C6H11NO4 (C2) by r²SCAN+rVV10 => elastic modulus c44 7.4 GPa, elastic modulus c55 16.2 GPa, elastic modulus c66 9.5 GPa, elastic modulus c15 10.8 GPa, elastic modulus c25 -0.1 GPa, elastic modulus c35 11.6 GPa